Formula  Symmetry  System  Theory  Remark  Result
diamond cubic Si  -  Mo substitutional, charge state -1, 1 unpaired electron  r2SCAN meta-GGA  sensitive to a small gap between the defect's levels  minimum principal value of the onsite force-constant tensor Φii of the molybdenum atom 14.6 eV/Å²; on-site force constant of Mo along the intermediate principal axis 16.3 eV/Å²; Mo self-force constant along the stiffest principal axis 16.3 eV/Å²
borophosphosilicate glass with a 3:2:14 molar ratio of boron to phosphorus to silicon (model composition Si28B6P4O75)  -  reaction Si-O + HBr → Si-Br + H-O of one molecule with one Si-O bond, at one typical 1.63 Å bond of the attacked SiO4 unit, leaving O shared by 2 Si with a bond angle of 141°, product-state values  r²SCAN+rVV10  the glass is a bond-switching model  Bader charge on the attacked Si atom 3.14 e; Bader charge of the leaving oxygen -1.47 e; AIM charge on the bromine atom from the reactant molecule -0.68 e; q_Bader(transferred H) 0.65 e
the gas-phase silylation Pt(CH3)2(cod) + SiHCl3 → Pt(SiCl3)(CH3)(cod) + CH4  -  cod: 1,5-cyclooctadiene  PW6B95-D3(BJ)//ωB97X-D3(BJ)  not checked against measurements  ΔH of reaction at 298 K -141.2 kJ mol⁻¹
CH3C(O)2CHC(CH3)O(ads) on Ir(100)  -  -  rev-vdW-DF2  -  nearest-neighbour C_ads–Ir_surf distance 2.12 Å; nearest-neighbour O_ads–Ir_surf distance 1.98 Å; longest intra-adsorbate C-C bond length 1.55 Å; largest C-O bond length inside the adsorbate 1.51 Å
an O vacancy near the interface of GeO2 on Ge(001) (model 2)  -  1.5 Å into the Ge from interface 1, total charge +1, reaction: Ge-H-Ge → Ge-Ge + H on a nearby anion  HISS + transition-state theory with a kT/h prefactor  one path at one site in one model; not checked against measurements  common logarithm of the forward rate coefficient in s⁻¹, with zero-point correction, at 125 °C 0.6; common logarithm of the forward rate coefficient in s⁻¹, with zero-point correction, at 400 °C 5.9
single ruthenium adatom on Cu(100) whose surface layer is a quarter Sn  -  -  r²SCAN+rVV10  this method missed its lab check on metal adatoms; a lower site may have been missed; the added element's arrangement is assumed; one such structure, met by chance  ΔE_ads relative to the free atom, after incorporation into or rearrangement of the surface -5.440 eV
Al(Me-amd)Cl2 on the Al/Ru-terminated RuAl(110) surface  -  Me-amd: N,N'-dimethylacetamidinate  r²SCAN+rVV10//rev-vdW-DF2  the same calculation in rev-vdW-DF2 missed its lab check on binding energies; the slab's lower magnetic state isn't used  free energy of adsorption with harmonic vibrational contributions at 200 °C and 10 Pa -0.93 eV; free energy of adsorption with harmonic vibrational contributions at 300 °C and 10 Pa -0.61 eV; free energy of adsorption with harmonic vibrational contributions at 400 °C and 10 Pa -0.29 eV
Cr2O3(01-12) at zero adsorbate coverage  -  reaction Cr* + ZrCl4(g) → [1 Zr in Cr's place, with 1 Cl adsorbed]* + CrCl3(g) at a top Cr atom (originally bonded to 5 O), surface area of 1.32 nm² per cell  r²SCAN+rVV10  not checked against measurements  ΔE_rxn of the conversion -0.14 eV
zinc-blende GaAs  F-43m  As on Ga's site next to B on Ga's site, charge +2  r2SCAN meta-GGA  -  Bader partial charge q on one arsenic atom lying 4.3 Å from the defect center -0.42 e; Ga Bader charge (mean of 2 atoms, 4.4 Å from defect centre) 0.67 e; Ga Bader charge (mean of 2 atoms, 5.2 Å from defect centre) 0.67 e; Bader partial charge q on one gallium atom lying 5.9 Å from the defect center 0.67 e
α-quartz SiO2  P3221  C on Si's site next to Zr on Si's site, charge +1, spin 1/2, about C1 symmetry, nucleus: C with 3 O at 1.25 to 1.30 Å, part of the defect, 2.61 Å from the atom with the most spin  HSE06 hybrid DFT  -  principal ¹³C hyperfine coupling constant of smallest magnitude -1.18 MHz; principal ¹³C hyperfine coupling constant of intermediate magnitude -1.38 MHz; largest-magnitude principal component of the carbon-13 HFC tensor 1.80 MHz; core-polarization contribution to the ¹³C isotropic hyperfine coupling constant 0.03 MHz
TS of the ligand exchange ZrF4(g) + SiH2Cl2(g) → ZrHF3(g) + SiHCl2F(g)  -  2-step reaction in the singlet state, step 1  ωB97X-D3(BJ)  -  Si-F bond distance (bond that forms during the reaction) 1.76 Å; MBO(Si–F) for the bond formed during the reaction 0.73
amorphous InGaZnO4  -  In atom (bonded to 5 O; 3.42 Å from the defect) at an O vacancy holding one H (charge -1; as H on metal; the missing O was bonded to 2 Ga and 1 Zn; nearest metals Ga at 1.4 Å, Zn at 1.9 Å, Ga at 2.3 Å, Ga at 3.0 Å and Zn at 3.4 Å)  LAK on r²SCAN geometries  such values missed their lab check, which had only other elements; a learned potential made the glass; it may ionize in a larger cell; metals trap two of the electrons, and in HSE06 such forms are almost never as stable as charge +1  indium-115 quadrupolar coupling C_Q 140 MHz
MgO(100) at zero adsorbate coverage  -  reaction Mg* + 2 HCl(g) + 2 CH3CN(g) → Mg vacancy holding 2 H + MgCl2(CH3CN)2(g) at a top Mg atom (originally bonded to 5 O), surface area of 1.41 nm² per cell  ωB97M-V//r²SCAN+rVV10  not checked against measurements  energy change of the overall reaction per etched atom -0.79 eV
Sn_Zn-doped MgZnO2 (Pmc2_1, 3.12% of Zn sites, 6.6×10^20 cm^-3)  -  neutral dopants arranged periodically in an ordered alloy, fixed undoped r2SCAN cell, without spin-orbit interaction  LAK on r²SCAN geometries  not checked against measurements  doping shift ΔEv of the lowest-energy component of the split VB edge -0.226 eV; SW of the lowest VBM sublevel 7 %; doping-induced shift of the second-lowest sublevel of the split valence band edge -0.027 eV; spectral weight of the second-lowest sublevel of the split valence band edge 31 %; shift on doping of the third-lowest level of the split valence band edge 0.016 eV; SW of the third-lowest valence-band-edge sublevel 57 %
hydroxylated (001) surface of anatase TiO2 with 4.7 terminal OH groups per nm²  -  Ga atom (bonded to 3 C, and to O of the surface) of intact adsorbed GaMe3, surface concentration Γ = 0.78 nm⁻²  HSE06 ΔSCF on r²SCAN+rVV10 geometries  not checked against measurements; the real surface's full reconstruction is left out  Ga 2p3/2 core-level shift with respect to Ga bound to 3 C in gaseous Ga(CH3)3 -1.62 eV
m-HfO2(001) on a-SiO2  -  Hf atom (bonded to 6 O at 2.05 to 2.39 Å; 2.0 Å from the defect's centre; 6.3 Å into the monoclinic HfO2 from the other interface) at an O vacancy (charge 0; 5.9 Å into the monoclinic HfO2 from the interface) in a stack  r²SCAN ΔSCF on HSE06 geometries  atoms' shifts narrowly missed their lab check; one small model of the interface; the frozen core made Hf's shifts 21% too large in test molecules  Hf 4f core-level shift (CLS) referenced to the same atom in the defect-free cell -0.49 eV
the reaction HCOOH* → HCO* + OH* on Ru(0001) precovered with 3.1 Me-amd per nm²  -  1.59 nm² cell, Me-amd: N,N'-dimethylacetamidinate  RPBE//rev-vdW-DF2  it binds differently on the clean surface; the clean surface's cell may differ in width  coverage-induced shift of the transition-state energy from its clean-surface value, both relative to the gas phase 1.32 eV
(111) superlattice composed of the perovskites BaTiO3 and BaZrO3  -  1 and 1 cation planes in turn, stress-free, space group Fm-3m  DFT (PBEsol)  not checked against measurements  lowest zone-center optical phonon frequency of the 40-atom cell without LO-TO splitting 92 cm-1; highest optic-mode wavenumber at the Brillouin-zone centre (cell of 40 atoms, LO–TO splitting omitted) 777 cm-1
amorphous InZnO_x (In/Zn = 1/5)  -  O atom (bonded to 3 In and 1 Zn; 3.03 Å from the defect) at an O vacancy holding one H (charge +1; as H on metal; the missing O was bonded to 2 In and 2 Zn; nearest metals Zn at 1.9 Å, In at 2.2 Å, In at 2.4 Å, Zn at 2.7 Å and Zn at 3.6 Å)  r2SCAN meta-GGA  not checked against measurements; a learned potential made the glass; without the cell's charged background, about 0.2 eV higher per unit of positive charge; with the core hole its sign may differ  O 1s binding energy shift without final-state effects, relative to the O average in the defect-free film 0.44 eV; initial-state O 1s core-level binding energy shift relative to the same atom in the defect-free structure 0.12 eV
pristine (111) facet of Al  -  ordered monolayer of the sulfonic acid C4H10O3S (R-SO3H → RSO3* + ½ H2, R = butyl), molecules packed at 4.84 per nm², 1 to a cell  BEEF-vdW on rev-vdW-DF2 geometries  not checked against measurements  work function of the bare surface 4.32 eV
monoclinic ZrO2  P21/c  La on Zr's site next to interstitial H, charge +1, spin 1/2, about C1 symmetry, nucleus: O with 3 Zr at 2.15 to 2.25 Å and 1 La at 2.41 Å, 4.48 Å from the atom with the most spin  r²SCAN on HSE06 geometries  a lower, rearranged state exists  nuclear quadrupole coupling constant of ¹⁷O 0.78 MHz; spin-up minus spin-down electron count in the atom's Voronoi cell 0.018 electrons
gas-phase dissociative ionization e⁻ + MnEt(CO)4 → MnEt(CO)3⁺ (rearranged) + CO + 2 e⁻  -  -  PBE0-D3(BJ)//ωB97X-D3(BJ)  not checked against measurements; a ground state's spin is unsure  reaction threshold energy from thermochemistry at 0 K 8.81 eV
amorphous 10:1:1 indium-gallium-zinc oxide  -  In atom (bonded to 5 O; to 6 O without the defect; 3.16 Å from the defect) at interstitial H (charge -1; as a hydroxyl; nearest metals Ga at 2.7 Å, Zn at 2.7 Å, In at 2.8 Å, In at 3.0 Å and In at 3.2 Å)  r2SCAN meta-GGA  not checked against measurements; a learned potential made the glass; it may ionize in a larger cell; metals trap two of the electrons, and in HSE06 such forms are almost never as stable as charge +1; includes a lasting rearrangement of the glass; without the cell's charged background, about 0.2 eV higher per unit of positive charge; with the core hole its sign may differ  In 1s binding energy shift without final-state effects, relative to the In average in the defect-free film 0.33 eV; initial-state In 1s core-level binding energy shift relative to the same atom in the defect-free structure 0.18 eV
amorphous GaZnO_x (Ga/Zn = 5/1)  -  O atom (neighbours Ga at 1.89 Å (which has 6 O), Ga at 1.89 Å (4 O), Ga at 1.94 Å (4 O)), quenched sample no. 6, free of defects, convolved with a 1 eV broadening function, energies calibrated on the observed peak of ZnO  r²SCAN with a full core hole  not checked against measurements; a learned potential made the glass  O K-edge absorption cross section at the 1st of 3 peaks 1.01 Mb; O K-edge XAS peak cross-section (peak 2 of 3) 0.72 Mb; O K-edge XAS peak height (absolute cross section, 3rd of 3 peaks) 0.45 Mb